{"formula": "gas-phase insertion Si(CH3)3(N(CH3)2) + SiHCl → CH3N(CH3)Si(CH3)2SiHClCH3", "xc": "transition-state theory with Eckart tunneling on PBE0-D3(BJ)//ωB97X-D3(BJ)", "remark": "the same calculation in ωB97M-V missed its lab check on rates; may be far slower at low pressure", "log10 of the rate constant in cm³ molecule⁻¹ s⁻¹ (100 °C, high-pressure limit)": -20.5, "log10 of the rate constant in cm³ molecule⁻¹ s⁻¹ (200 °C, high-pressure limit)": -19.5, "log10 of the rate constant in cm³ molecule⁻¹ s⁻¹ (300 °C, high-pressure limit)": -18.9, "log10 of the rate constant in cm³ molecule⁻¹ s⁻¹ (400 °C, high-pressure limit)": -18.4}
{"formula": "the gas-phase ligand exchange Ni(CH2CHCH2)Cp + SiCl(CH3)3 → NiCpCl + Si(CH2CHCH2)(CH3)3", "xc": "transition-state theory with Eckart tunneling on PBE0-D3(BJ)//ωB97X-D3(BJ)", "remark": "not checked against measurements; needs a change of spin, so may be far slower; a path in another spin may be far faster", "log10 of the rate constant in cm³ molecule⁻¹ s⁻¹ (100 °C, triplet path, high-pressure limit)": -34.6, "log10 of the rate constant in cm³ molecule⁻¹ s⁻¹ (200 °C, triplet path, high-pressure limit)": -30.4, "log10 of the rate constant in cm³ molecule⁻¹ s⁻¹ (300 °C, triplet path, high-pressure limit)": -27.6, "log10 of the rate constant in cm³ molecule⁻¹ s⁻¹ (400 °C, triplet path, high-pressure limit)": -25.7}
{"formula": "the gas-phase reaction CoCp(CO)2 + SiF(OSiH3)3 → CoF(CO)2 + Si(OSiH3)3(cyclo[CHCHCHCHCH])", "case": "second reactant: a molecular model of a fluoride; surface modeled: silica", "xc": "transition-state theory with Eckart tunneling on PBE0-D3(BJ)//ωB97X-D3(BJ)", "remark": "not checked against measurements; another of the model's groups binds in the highest saddle, which may lie too low; needs a change of spin, so may be far slower; another path, which needs no crossing of spins, may set the rate", "log10 of the rate constant in cm³ molecule⁻¹ s⁻¹ (100 °C, triplet path, high-pressure limit)": -38.7, "log10 of the rate constant in cm³ molecule⁻¹ s⁻¹ (200 °C, triplet path, high-pressure limit)": -33.9, "log10 of the rate constant in cm³ molecule⁻¹ s⁻¹ (300 °C, triplet path, high-pressure limit)": -30.7, "log10 of the rate constant in cm³ molecule⁻¹ s⁻¹ (400 °C, triplet path, high-pressure limit)": -28.5}
{"formula": "gas-phase ligand exchange Mo((CH3)3CN)2Cl2 + Si2H6 → MoH((CH3)3CN)2Cl + SiH3SiH2Cl", "xc": "transition-state theory with Eckart tunneling on ωB97M-V//ωB97X-D3(BJ)", "remark": "not checked against measurements", "log10 of the rate constant in cm³ molecule⁻¹ s⁻¹ (100 °C, high-pressure limit)": -26.8, "log10 of the rate constant in cm³ molecule⁻¹ s⁻¹ (200 °C, high-pressure limit)": -24.4, "log10 of the rate constant in cm³ molecule⁻¹ s⁻¹ (300 °C, high-pressure limit)": -22.8, "log10 of the rate constant in cm³ molecule⁻¹ s⁻¹ (400 °C, high-pressure limit)": -21.6}
{"formula": "the gas-phase oxidative addition RhH(CO)3 + N2H4 → RhH(NH2)2(CO)3", "xc": "transition-state theory with Eckart tunneling on PBE0-D3(BJ)//ωB97X-D3(BJ)", "remark": "the same calculation in ωB97M-V missed its lab check on rates; spin-contaminated; may be far slower at low pressure", "log10 of the rate constant in cm³ molecule⁻¹ s⁻¹ (100 °C, high-pressure limit)": -44.3, "log10 of the rate constant in cm³ molecule⁻¹ s⁻¹ (200 °C, high-pressure limit)": -37.6, "log10 of the rate constant in cm³ molecule⁻¹ s⁻¹ (300 °C, high-pressure limit)": -33.3, "log10 of the rate constant in cm³ molecule⁻¹ s⁻¹ (400 °C, high-pressure limit)": -30.2}
{"formula": "gas-phase ligand exchange Ni(CH2CHCH2)Cp + Al(C2H5)3 → Ni(C2H5)Cp + Al(CH2CHCH2)(C2H5)2", "xc": "transition-state theory with Eckart tunneling on r2SCAN-D4//ωB97X-D3(BJ)", "remark": "not checked against measurements; spin-contaminated; another path may be far faster", "log10 of the rate constant in cm³ molecule⁻¹ s⁻¹ (100 °C, high-pressure limit)": -29.1, "log10 of the rate constant in cm³ molecule⁻¹ s⁻¹ (200 °C, high-pressure limit)": -26.3, "log10 of the rate constant in cm³ molecule⁻¹ s⁻¹ (300 °C, high-pressure limit)": -24.4, "log10 of the rate constant in cm³ molecule⁻¹ s⁻¹ (400 °C, high-pressure limit)": -23.1}
{"formula": "gas-phase oxidative addition NbHCp2 + H2O → NbH2Cp2(OH)", "xc": "transition-state theory with Eckart tunneling on r2SCAN-D4//ωB97X-D3(BJ)", "remark": "the same calculation in ωB97M-V missed its lab check on rates; needs a change of spin, so may be far slower; may be far slower at low pressure", "log10 of the rate constant in cm³ molecule⁻¹ s⁻¹ (100 °C, singlet path, high-pressure limit)": -15.7, "log10 of the rate constant in cm³ molecule⁻¹ s⁻¹ (200 °C, singlet path, high-pressure limit)": -15.4, "log10 of the rate constant in cm³ molecule⁻¹ s⁻¹ (300 °C, singlet path, high-pressure limit)": -15.1, "log10 of the rate constant in cm³ molecule⁻¹ s⁻¹ (400 °C, singlet path, high-pressure limit)": -14.9}
{"formula": "the gas-phase abstraction Al(CH3)2Cl + CF3 → Al(CH2)(CH3)Cl + CHF3", "xc": "transition-state theory with Eckart tunneling on CCSD(T)//ωB97X-D3(BJ)", "remark": "this method's rates of abstraction were about tenfold off measurements", "log10 of the rate constant in cm³ molecule⁻¹ s⁻¹ (100 °C, high-pressure limit)": -19.0, "log10 of the rate constant in cm³ molecule⁻¹ s⁻¹ (200 °C, high-pressure limit)": -18.2, "log10 of the rate constant in cm³ molecule⁻¹ s⁻¹ (300 °C, high-pressure limit)": -17.6, "log10 of the rate constant in cm³ molecule⁻¹ s⁻¹ (400 °C, high-pressure limit)": -17.1}